Calculated properties

We ran HSE on Ba2Cu3O5 (space group Cmmm) and found that its density of states within about 0.2 eV of the Fermi level is 0.262 states/eV per atom.